Computed values

| compound | symmetry | case | theory | remark | result | experiment |
|---|---|---|---|---|---|---|
| ordered NaGa0.5Al0.5O2 | I-4, no. 82 | - | derived from HSE06, and from the study of self-trapping (r²SCAN, with the carrier's self-interaction removed), with any spin-orbit correction | - | theoretical band gap, with any spin-orbit shift, less the depth of the self-trapped hole's level 3.22 eV | - |
| ordered BaZr0.75Ti0.25O3 | P4/mmm, no. 123 | - | r²SCAN | - | shear modulus 104 GPa; Young's modulus 258 GPa | - |
| GeSi6N4 | P21, no. 4 | - | r²SCAN | - | net magnetic moment 0.0 μB per atom | - |
| Ca4PrTb3Al4Te16 | P-1, no. 2 | - | HSE06 | 4f levels left out | theoretical band gap 2.0 eV | - |
| BaY2F8 | C2/m, no. 12 | - | r²SCAN | - | formation energy -4.4 eV per atom | - |
| CoOs3Si4 | Im-3m | (211) surface | r²SCAN | - | work function 4.9 eV | - |
| TiCuAuIn | F-43m, no. 216 | no spin | HSE06 | - | formation energy -0.2 eV per atom | - |
| Ti3Fe3AlSb3 | Imm2, no. 44 | (101) surface plane, no spin | r²SCAN | may be polar | surface energy 1.5 J/m² | - |
| InAl2Sb3 | C222, no. 21 | (032) surface plane | r²SCAN+rVV10 | - | ionization potential 5.0 eV | - |
| corderoite (Hg3S2Cl2) | - | - | HSE06 | - | theoretical band gap 3.2 eV | optical gap = 3.2 eV |
| ZnAl4P2Se4 | C222, no. 21 | (041) surface plane | r²SCAN | - | surface energy 0.6 J/m² | - |
| Na8Ta9N18 | C2/m, no. 12 | - | r²SCAN | - | shear modulus 80 GPa; Young's modulus 197 GPa | - |